[vdW-DF3-opt1] Ga2AgZr (No. 123): near-Fermi-level density of states (DOS, window half-width ≈ 0.2 eV) = 0.362 states/eV per atom, average v_F = 6.228 10⁵ m/s
[r²SCAN] Sc2SbTe (R-3m), on the lattice of Sc2SbSe: near-Fermi-level density of states (DOS, window half-width ≈ 0.2 eV) = 0.448 states/eV per atom, average v_F = 5.628 10⁵ m/s, free-carrier plasma energy averaged over all directions = 4.648 eV, Drude ħω_p (ab-plane component) = 4.721 eV, unscreened plasma frequency along c = 4.500 eV, ρ_0λ averaged over transport directions = 15.16 10⁻¹⁶ Ω m²